According to HSE06 on r²SCAN geometries, a Ga atom (neighbours O at 1.82, 1.84 and 1.92 Å; nearest metal Zn at 2.62 Å; 2.21 Å from the defect) with the most spin in its sphere at an O vacancy holding one H (charge 0; as H on metal; the missing O was bonded to 2 Ga and 2 Zn; nearest metals Zn at 1.4 Å, Ga at 1.9 Å, Ga at 2.3 Å, Zn at 2.6 Å and Zn at 3.0 Å) in a-InGaZnO (In:Ga:Zn = 1:1:4) (remark: a learned potential made the glass; this form is never the stable one in HSE06) has a net s spin on the atom (in its PAW sphere) of 0.068 electrons, a net p spin on the atom (in its PAW sphere) of 0.091 electrons and a net d spin on the atom (in its PAW sphere) of 0.016 electrons.
At the ωB97X-D3(BJ) level, gaseous SiCl2BrI⁻ (doublet, anion of: bromodichloroiodosilane) shows a Hirshfeld spin population on the Br atom of 0.20 and a Hirshfeld spin population on the I atom of 0.31.
At the DFT (r2SCAN) level, Hf on In's site in ZnInGaO4 (space group R3m) shows a distance from the Hf atom to its nearest neighbour, O (charge +1) of 2.09 Å and a displacement of the Hf atom from the lattice site (charge +1) of 0.23 Å.
According to r²SCAN+rVV10 on rev-vdW-DF2 geometries, an ordered monolayer of the alcohol C18H38O (R-OH → RO* + H*, R = octadecyl, H* on a surface anion) on adsorbate-free monoclinic HfO₂(1̄11) surface (surface density 4.58 molecules per nm², 2 in each cell) (remark: this kind of calculation missed its lab check; such changes were mostly too negative; protons moved, so the layer isn't quite the equation's product) has a change in work function on coating (the step in the vacuum level, with no band bending) of -1.80 eV.
At the scalar-relativistic MP2 level, a single gas-phase pair of neutral C and W atoms (lowest-energy electronic solution found, classical scattering integral over the repulsive part of the pair potential, energy as ECM) (remark: not checked against measurements) shows a momentum-transfer cross section (at 100 eV) of 2.56 Å², a momentum-transfer cross section (at 300 eV) of 1.57 Å², a momentum-transfer cross section (at 1000 eV) of 0.786 Å² and a momentum-transfer cross section (at 3000 eV) of 0.369 Å².
According to binary-encounter-Bethe (BEB) theory on Hartree-Fock orbitals with an ωB97M-V threshold, gaseous SiF3(OSiMe3) (name: trifluoro(trimethylsiloxy)silane) (remark: not checked against measurements) has a total electron-impact ionization cross section at 100 eV of 16.7 Å², a total electron-impact ionization cross section at 200 eV of 14.1 Å², a total electron-impact ionization cross section at 500 eV of 8.66 Å² and a total electron-impact ionization cross section at 1000 eV of 5.35 Å².
According to harmonic transition-state theory on optB88-vdW//rev-vdW-DF2, the surface reaction CH₂C(C)NH₂_ads → CHC(C)NH₂_ads + H_ads on single-crystal Co(0001) (remark: the same calculation in rev-vdW-DF2 missed its lab check on barriers) has a log10 of the forward rate constant in s⁻¹ (200 °C) of 8.7, a log10 of the forward rate constant in s⁻¹ (300 °C) of 9.5, a log10 of the forward rate constant in s⁻¹ (400 °C) of 10.1 and a log10 of the backward rate constant in s⁻¹ (300 °C, per site at unit coverages) of 7.9.
According to DD-PBE0 on HSE06 geometries, V_Si-Hᵢ in diamond cubic Si (charge -1, spin 1, about C3v symmetry, nucleus: Si with 4 Si at 2.36 to 2.37 Å, 3.98 Å from the atom with the most spin, mean of 6 alike) (remark: the ground state is unsure) has a net spin on the atom (in its Voronoi cell) of 0.032 electrons.
At the optB88-vdW//r²SCAN+rVV10 level, the reaction Si(nPr)(OMe)3 → Si(nPr)(OMe)2* + OMe* (Si(nPr)(OMe)3 = trimethoxy(propyl)silane) on pristine Cu(111) (lateral cell area: 1.48 nm²) (remark: r2SCAN+rVV10 missed its lab check on barriers) shows an activation barrier (from the adsorbed state) of 1.25 eV and a transition-state energy (relative to the separated reactants) of 0.16 eV.
At the optB88-vdW//rev-vdW-DF2 level, HBr* dissociation into Br* and H* on N-covered Mo(110) (8.0 N atoms nm⁻²) (simulation cell of 1.12 nm² in the surface plane) (remark: the same calculation in rev-vdW-DF2 missed its lab check on clean surfaces' barriers; the layer rearranges into a higher form than its reference, and a lower one may exist; the barrier may be far too high, as the top wasn't joined to the reactant; any barrier to entering the layer is left out; no saddle, as the path falls straight to the products) shows an energy of the proposed path's top relative to the gas-phase reactant of 0.22 eV.
According to HSE06 on r²SCAN geometries, a Ga atom (bonded to 4 O; 2.36 Å from the defect) at interstitial H (charge +1; as a hydroxyl; nearest metals Ga at 2.4 Å, Zn at 2.4 Å, Zn at 2.4 Å, Zn at 2.7 Å and Zn at 2.9 Å) in amorphous Ga-Zn oxide (Ga:Zn = 1:2) (remark: such values missed their lab check; a learned potential made the glass; includes a lasting rearrangement of the glass) has a quadrupole coupling C_Q of ⁷¹Ga of 13.2 MHz.
According to transition-state theory on optB88-vdW//r²SCAN+rVV10, the reaction O-H* + Mo(C6H6)2 → O-Mo(C6H6)(C6H6·H)* on amorphous SiO₂ with a methylated surface, used as a model of SiOCH, having 2.8 Si-CH₃ and 1.4 OH per square nanometer (A = 1.45 nm², P = 10 Pa) (remark: r2SCAN+rVV10 missed its lab check on sticking probabilities; a lower path may exist; one patch of a glass that a learned potential made; the slab may have a lower form) has a Arrhenius activation energy of the reaction from the adsorbed state (250 °C) of 1.23 eV, a log10 of the rate constant of the reaction from the adsorbed state in s⁻¹ (250 °C) of 0.3 and a log10 of the reverse rate constant in s⁻¹ (250 °C) of 2.8.